r2SCAN+U run on ZnMnSnF6 [P-31c] finished: mh* (ab plane) = 1.9 m_0, c-axis hole mass mh,c = 1.4 m_0
r2SCAN meta-GGA run on Sr2ScSbO6 [P21/c] finished: hole mass along the b-axis = 2.3 m_0, hole effective mass at 4 degrees from the crystallographic a direction = 2.3 m_0, effective mass of holes at 4° to the ab-plane normal = 3.1 m_0